First-principles data

Q: What does rev-vdW-DF2 give for a two-dimensional crystal of orthorhombic Sn$_2$SSe (Pmc2$_1$) (number of layers: 4)?
A: The calculated band gap is 0.62 eV.